Simulation summary

Formula & Symmetry & System & Theory & Volume per atom [Å³ per atom] \\
\hline
SrHgTe₂ & R3̄m & - & PBE & 34.0 \\
Cs₂TeBrF₆ & Fm3̄m & - & r2SCAN & 24.7 \\
Al₆P₅As & P3m1 & - & SevenNet-0 (machine-learned potential) & 21.3 \\
SnGe₄C & P2₁ & - & MACE-MPA-0 (machine-learned potential) & 20.3 \\
Tl₃BiF₆ & Fm3̄m & at 1 GPa & PBE & 22.9 \\
Pt₂Ni₂GeSi₃ & Pm & +1% uniaxial strain along [100] & PBE & 14.2 \\
cubic cesium tin bromide & - & - & PBEsol & 38.0 \\
MgCdZn₂S₄ & Pm & +1.5% biaxial strain in the (001) plane & PET-MAD-S 1.6 (machine-learned potential) & 22.0 \\